First-principles data

r²SCAN run on rhombohedral zirconium tungsten carbide Zr2W2C3 (R3m), ε_biax = +0.5% in the (0001) plane finished: a = 3.181 Å, cell length c = 30.58 Å, ρ_calc = 10.89 g/cm^3, average nearest-neighbor distance = 2.198 Å, shortest center-to-vertex distance in the W coordination polyhedron = 2.112 Å, longest W–X distance (X = first-shell neighbor) = 2.140 Å
r²SCAN run on La3TiSc2O9 (Cmmm) finished: magnetization M = 0.06 μB/atom
r²SCAN run on hcp Mg (P63/mmc), at 1.5 GPa finished: volumetric change = -3.422 %
PBEsol run on cubic intermetallic NbRu2Ag (Fm-3m) finished: V/N = 15.1 Å³ per atom